First-principles data

| crystal | system | theory | remark | result |
|---|---|---|---|---|
| amorphous SiO2 surface with an OH density of 4.1 nm⁻² | etch step (*O)Si(OH)3 + H2O(g) → *OH + Si(OH)4(g) (H2O breaking the last Si-O back bond, with a neighbouring group of the surface as the proton's relay; once the site has reacted with 1 H2O), Si site, starting Si-O bonds (Å): 1.61, 1.62, 1.63, 1.64, cell 1.45 nm² | ωB97M-V//r2SCAN+rVV10 with a CCSD(T) cluster correction | not checked against measurements; one patch of a glass that a learned potential made; one site of one small amorphous model; the surface is metastable, as it has a lower form | adsorption energy before reaction (negative if bound) -0.58 eV; reaction energy (from the separated reactants to the separated products) 0.78 eV; reaction energy (from the separated reactants to the adsorbed products, before desorption) -0.47 eV; desorption energy of the gaseous product 1.25 eV |
| otherwise hydrogen-covered silicon (110) surface | reaction BCl3(g) → BCl2* + Cl* (dissociative adsorption) at two bonded surface atoms (bare Si and bare Si), periodic surface cell, 1.25 nm² | r2SCAN+rVV10 | not checked against measurements | adsorption energy before reaction (negative if bound) -0.36 eV; reaction energy (from the separated reactants to the product) -2.32 eV |